At the HSE06-D3(BJ)//r2SCAN+rVV10 level, the reaction O-H* + MoO2Cl2 → O-MoO2Cl* + HCl at a full inhibitor layer of (dimethylamino)dimethyl(3,3,3-trifluoropropyl)silane (bound by SiMe2(C2H4CF3)(NMe2) + H* → SiC5H10F3* + C2H7N; 1.8 per nm²), less one molecule per cell, on a-Al2O3 (7.2 OH/nm²) (1.11 nm² cell) (remark: not checked against measurements; one patch of a glass that a learned potential made; the slab has a lower form) shows a saddle-point energy relative to the isolated reactants of -0.73 eV, an activation barrier from the adsorbed state of 0.88 eV, a reaction energy from the separated reactants to the adsorbed products of -1.03 eV and an E(separated products) − E(separated reactants) of -0.87 eV.
According to HSE06-D3(BJ)//r2SCAN+rVV10, the reaction MoOF3* + H2 → MoHF3(OH)* on model native oxide of Mo (amorphous MoO3, 4.1 OH per nm²) bearing O-MoOF3* from O-H* + MoOF4 → O-MoOF3* + HF (1.46 nm² cell) (remark: not checked against measurements; from a constrained structure, not a true saddle; one patch of a glass that a learned potential made; the precursor's own reaction is doubtful) has a saddle-point energy relative to the isolated reactants of 2.20 eV.
According to optB88-vdW//r2SCAN+rVV10, the reaction MoO2Cl2 → MoO2Cl* + Cl* at a full inhibitor layer of (dimethylamino)trimethylsilane (bound by SiMe3(NMe2) + H* → SiC3H9* + C2H7N; 2.8 per nm²) on (0001) facet of wurtzite-type ZnO bearing 5.6 bridging hydroxyl (OH) groups per square nanometer (1.44 nm² cell) (remark: not checked against measurements; the polar slab has an unscreened field; the top may be a constrained point on the way into the layer) has a saddle-point energy relative to the isolated reactants of 0.40 eV and a ΔETS = ETS(with inhibitor) − ETS(without inhibitor), best site on each surface of 3.53 eV.
According to r2SCAN+rVV10, the reaction Ru(tmm)(CO)3 → Ru(tmm)(CO)2* + CO* (Ru(tmm)(CO)3 = tricarbonyl(trimethylenemethane)ruthenium) at a full inhibitor layer of aniline (bound by aniline → C6H6N* + ½ H2; 3.7 per nm²), less one molecule per cell, on Cu(110) (clean surface) (1.08 nm² cell) (remark: not checked against measurements; the inhibitors move aside, over an unknown barrier; the top may be a constrained point on the way into the layer) has a saddle-point energy relative to the isolated reactants of -0.07 eV, an activation barrier from the adsorbed state of 0.73 eV and a ΔETS = ETS(with inhibitor) − ETS(without inhibitor), best site on each surface of 1.98 eV.
According to r2SCAN+rVV10, the reaction Mo(CO)6 → Mo(CO)5* + CO* at a full inhibitor layer of 3-hexyne (bound by hexyne → C6H9* + ½ H2; 2.8 per nm²) on clean TiN(100) (1.78 nm² cell) (remark: not checked against measurements; from a constrained structure, not a true saddle) has a saddle-point energy relative to the isolated reactants of 0.63 eV and a ΔETS = ETS(with inhibitor) − ETS(without inhibitor), best site on each surface of 1.72 eV.
According to optB88-vdW//r2SCAN+rVV10, the reaction N-H* + MoCl5 → N-MoCl4* + HCl at a full inhibitor layer of butyltrihydroxysilane (bound by Si(nBu)(OH)3 + NH2* → SiC4H11O3* + NH3; 3.4 per nm²) on a-Si3N4 slab terminated by NH2 (4.3 nm⁻²) and NH (4.3 nm⁻²) (1.16 nm² cell) (remark: not checked against measurements; a higher saddle may lie on the way; from a constrained structure, not a true saddle; its edge-sharing tetrahedra may be unusually reactive; one patch of a glass that a learned potential made; the slab has a lower form) has a saddle-point energy relative to the isolated reactants of 2.24 eV and a ΔETS = ETS(with inhibitor) − ETS(without inhibitor), best site on each surface of 3.26 eV.
At the optB88-vdW//r2SCAN+rVV10 level, the reaction Ru(tmm)(CO)3 → Ru(tmm)(CO)2* + CO* (Ru(tmm)(CO)3 = tricarbonyl(trimethylenemethane)ruthenium) at a full inhibitor layer of butanethiol (bound by BuSH → C4H9S* + H*; 4.4 per nm²) on pristine NiSi(010) in the Pnma setting, where b is the smallest lattice parameter (1.13 nm² cell) (remark: not checked against measurements; the slab has a lower form) shows a saddle-point energy relative to the isolated reactants of 1.34 eV, an activation barrier from the adsorbed state of 2.10 eV, a ΔETS = ETS(with inhibitor) − ETS(without inhibitor), best site on each surface of 2.48 eV and a reaction energy from the separated reactants to the adsorbed products of 1.03 eV.
According to r2SCAN+rVV10, the reaction O-H* + Hf(NMe2)4 → O-Hf(NMe2)3* + HNMe2 (Hf(NMe2)4 = tetrakis(dimethylamido)hafnium) at a full inhibitor layer of butyl(dimethylamino)dimethylsilane (bound by SiMe2(nBu)(NMe2) + H* → SiC6H15* + C2H7N; 2.5 per nm²), less one molecule per cell, on a-HfO2 (6.7 OH/nm²) (1.19 nm² cell) (remark: not checked against measurements; one patch of a glass that a learned potential made) has a saddle-point energy relative to the isolated reactants of -0.65 eV, an activation barrier from the adsorbed state of 0.04 eV, a ΔETS = ETS(with inhibitor) − ETS(without inhibitor), best site on each surface of 1.40 eV, a reaction energy from the separated reactants to the adsorbed products of -1.48 eV and an E(separated products) − E(separated reactants) of -1.21 eV.
According to optB88-vdW//r2SCAN+rVV10, the reaction HfCp(NMe2)3 → C11H22HfN3* + H* (by C-H scission, on the surface's metal atoms; HfCp(NMe2)3 = (cyclopentadienyl)tris(dimethylamido)hafnium) on distorted cubic TaN(100), bare (1.54 nm² cell) (remark: r2SCAN+rVV10 missed its lab check on barriers; a structure isn't fully relaxed; its electronic state is in doubt; the ideal slab's distortion is peculiar to this cell) has a saddle-point energy relative to the isolated reactants of -2.11 eV.
At the r2SCAN+rVV10 level, the reaction Hf(NMe2)4 → C8H23HfN4* + H* (by C-H scission; Hf(NMe2)4 = tetrakis(dimethylamido)hafnium) at a full inhibitor layer of butanethiol (bound by BuSH → C4H9S* + H*; 2.5 per nm²), less one molecule per cell, on clean TiC(100) (1.21 nm² cell) (remark: not checked against measurements) shows a saddle-point energy relative to the isolated reactants of 0.18 eV, a ΔETS = ETS(with inhibitor) − ETS(without inhibitor), best site on each surface of 1.66 eV and a reaction energy from the separated reactants to the adsorbed products of 0.07 eV.
At the optB88-vdW//r2SCAN+rVV10 level, the reaction O-[C3H9Si]* + Hf(NMe2)4 → O-Hf(NMe2)3* + [C3H9Si]NMe2 (Hf(NMe2)4 = tetrakis(dimethylamido)hafnium) at a full inhibitor layer of (dimethylamino)trimethylsilane (bound by SiMe3(NMe2) + H* → SiC3H9* + C2H7N; 2.3 per nm²) on hydroxylated rutile SnO2(110), with 4.7 terminal OH and 4.7 bridging OH per nm² (1.29 nm² cell) (remark: not checked against measurements; a higher saddle may lie on the way; an unconfirmed saddle; may be too low, as electrons probably enter the slab's coarsely sampled conduction band; other bonds change too; sensitive to the slab's thickness; the true top may be higher) shows a saddle-point energy relative to the isolated reactants of 0.76 eV and an activation barrier from the adsorbed state of 1.60 eV.
According to optB88-vdW//r2SCAN+rVV10, the reaction Ru-[C4H10Si]* + HfCl4 → Ru-HfCl3* + [C4H10Si]Cl at a full inhibitor layer of butylsilane (bound by SiH3(nBu) → SiC4H10* + H2; 6.3 per nm²) on bare Ru(0001) (1.57 nm² cell) (remark: not checked against measurements; from a constrained structure, not a true saddle; the reference layer relaxed to a lower form) has a saddle-point energy relative to the isolated reactants of 4.76 eV and an activation barrier from the adsorbed state of 5.23 eV.
According to rev-vdW-DF2//r2SCAN+rVV10, the reaction Al(iBu)3 → Al(iBu)2* + iBu* (Al(iBu)3 = triisobutylaluminium) at a full inhibitor layer of aniline (bound by aniline → C6H6N* + ½ H2; 2.6 per nm²) on Mo(110) (clean surface) (1.54 nm² cell) (remark: not checked against measurements; from a constrained structure, not a true saddle) has a saddle-point energy relative to the isolated reactants of 3.03 eV, an activation barrier from the adsorbed state of 4.03 eV and a ΔETS = ETS(with inhibitor) − ETS(without inhibitor), best site on each surface of 5.57 eV.
According to rev-vdW-DF2//r2SCAN+rVV10, the reaction Ru(EtCp)2 → C14H17Ru* + H* (by C-H scission; Ru(EtCp)2 = bis(ethylcyclopentadienyl)ruthenium) at a full inhibitor layer of butylphosphonic acid (bound by BuPO3H2 → PC4H10O3* + ½ H2; 5.4 per nm²), less one molecule per cell, on Co(0001) (clean surface) (1.47 nm² cell) (remark: not checked against measurements) has a saddle-point energy relative to the isolated reactants of 1.77 eV, an activation barrier from the adsorbed state of 2.45 eV, a ΔETS = ETS(with inhibitor) − ETS(without inhibitor), best site on each surface of 2.15 eV and a reaction energy from the separated reactants to the adsorbed products of 1.46 eV.
At the optB88-vdW//r2SCAN+rVV10 level, the reaction [C2H5S]* + HfCl4 → Cl* + [C2H5S]HfCl3* at a full inhibitor layer of diethyl sulfide (bound by Et2S → C2H5S* + C2H5*; 2.7 per nm²) on bare W(110) (1.48 nm² cell) (remark: not checked against measurements; the top may be a constrained point on the way into the layer) shows a saddle-point energy relative to the isolated reactants of -0.25 eV.
At the HSE06-D3(BJ)//r2SCAN+rVV10 level, the reaction MoCl5 → MoCl4* + Cl* at a full inhibitor layer of 3-hexyne (bound by hexyne + H* → C6H11*; 2.8 per nm²) on native oxide of Co metal (wurtzite CoO(0001) model, 5.7 bridging OH groups per nm²) (1.40 nm² cell) (remark: not checked against measurements; from a constrained structure, not a true saddle; its electronic state is in doubt) shows a saddle-point energy relative to the isolated reactants of 0.69 eV and a ΔETS = ETS(with inhibitor) − ETS(without inhibitor), best site on each surface of 4.92 eV.